[r2SCAN+rVV10] Cd₈Sb₂Te₅ [C2/c], (017) face (remark: perhaps lowered by a distortion): surface energy per unit area = 0.4 J m-2
[r2SCAN+rVV10] BiPdTe [P6₃/mmc], (11-24) face (remark: perhaps lowered by a distortion): surface energy per unit area = 0.2 J m-2
[HSE] LiBaAlAs2 [Fddd]: theoretical VBM–CBM gap = 1.2 eV
[RPBE] Rh₂Au₂Hg₂Cd₃ [Cmmm], (010) face (remark: on (010), nearest to Hg): DFT-RPBE O₂ dissociation barrier starting from the gas-phase molecule = 1.25 eV, O₂ dissociation TS energy (RPBE) = 1.25 eV
[HSE] LaAsO₃ [P2₁/m]: theoretical VBM–CBM gap = 4.0 eV
[HSE] ZnSiO₂(OH)₂ [C2]: theoretical VBM–CBM gap = 5.5 eV
[r²SCAN] WMo₂B₃ [Cmcm]: K0 = 336 GPa
[r2SCAN+rVV10] K₂SbOF₅ [P4nc]: K0 = 19 GPa
[r²SCAN] 2H-NaTaS₂: cell volume per atom = 18 A^3/atom
[r²SCAN] UReB₄ [P2/m]: ΔEf = -0.5 eV atom⁻¹
[r²SCAN] AcSBr [R-3m]: magnetization M = 0.0 μB per atom
[HSE06+D3] PbSn₂WSe₅ [Pc]: ΔEf = -0.5 eV atom⁻¹